Computed values

We ran DFT (r2SCAN) on hexagonal close-packed Nb (remark: doubtful: it includes the strain energy of another functional's geometry) and found that its energy relative to bcc is 309.1 meV atom⁻¹.

We ran revPBE on hcp Ta (P63/mmc) (remark: doubtful: it includes the strain energy of another functional's geometry) and found that its energy relative to bcc is 276.7 meV atom⁻¹.